compound, symmetry, theory, E_f [eV per atom]
intermetallic Cu3Be2Zn, No. 123, r2SCAN, -0.1
zirconium nickel aluminum nitride (Zr3NiAl2N), No. 227, PBEsol, -1.0
Pt2GaAsS2, P21, HSE06, -0.6
WO2(SeO3), No. 14, r2SCAN+D4, -1.6
intermetallic Cu2Al3, No. 194, r2SCAN, -0.1
titanium tantalum vanadium oxide (TiTaVO6), No. 109, r2SCAN+U, -3.1
magnesium beryllium vanadium oxide (MgBe2V2O8), No. 147, r2SCAN, -2.8
Mo4O9F3, No. 146, r2SCAN, -2.3